Quantum ESPRESSO (PBE, unrelaxed) gives RhAl (B2) with the Al-richness parameter set to 0.8 a dominant-facet area fraction of 50.9 %, a mean work function of 4.67 eV and a work-function variation of 241 meV.